Simulation summary

Formula	System	Theory	Remark	Result
amorphous InGaZnO4	O atom (bonded to 3 Ga; 2.96 Å from the defect) at interstitial H (charge +1; as a hydroxyl; nearest metals Ga at 2.4 Å, Ga at 2.5 Å, Zn at 2.7 Å, Ga at 3.0 Å and Ga at 3.1 Å)	r2SCAN meta-GGA	such values missed their lab check; a learned potential made the glass	¹⁷O C_Q 4.65 MHz; quadrupolar asymmetry parameter ηQ 0.54
amorphous In-Zn oxide (In:Zn = 1:5)	O atom (bonded to 1 In and 3 Zn at 1.94 to 2.19 Å), defect-free, quenched sample 2	HSE06 on r2SCAN geometries	such values missed their lab check; a learned potential made the glass	¹⁷O C_Q -3.39 MHz
In2O3 in the amorphous state	O atom (bonded to 3 In; 3.09 Å from the defect) at interstitial H (charge +1; as a hydroxyl; nearest metals In at 2.5 Å, In at 2.6 Å, In at 2.9 Å, In at 3.1 Å and In at 3.3 Å)	r2SCAN meta-GGA	such values missed their lab check; a learned potential made the glass; the structure isn't a minimum in HSE06	¹⁷O C_Q -2.05 MHz; quadrupolar asymmetry parameter ηQ 0.63
amorphous InGaZnO_x (In/Ga/Zn molar ratio 4/2/3)	O atom (bonded to 2 In and 1 Ga; 3.18 Å from the defect) at an O vacancy holding one H (charge -1; as H on metal; the missing O was bonded to 3 In and 1 Zn; nearest metals In at 1.9 Å, In at 2.2 Å, In at 2.2 Å, In at 2.4 Å and Zn at 2.9 Å)	LAK on r2SCAN geometries	such values missed their lab check; a learned potential made the glass; it may ionize in a larger cell; metals trap two of the electrons, and in HSE06 such forms are almost never as stable as charge +1	¹⁷O C_Q 3.58 MHz